Calculated properties

crystal; symmetry; method; remark; enthalpy of formation [eV per atom]
CuAl2PS2; I-4m2; PET-OMat-S (machine-learned potential); -; -0.7
cubic PtPd6Au; Fm-3m; DFT (r2SCAN); -; 0.0
orthorhombic ZrRhPdAg; Pmmm; DFT (LDA); doubtful: it includes the strain energy of another functional's geometry; -0.6
Pt8AgAu; P2/m; OFR2; -; 0.0
cubic Rb2LiScF6; Fm-3m; DFT (PBEsol); -; -3.4
trigonal Li2TiF6; P-31m; r²SCAN+D3(BJ)-ATM; -; -3.5
tetragonal CuAl2BiSe2; I-4m2; DFT (PBEsol); -; -0.3
tetragonal HfZnIn2; P4/mmm; optB86b-vdW; -; -0.1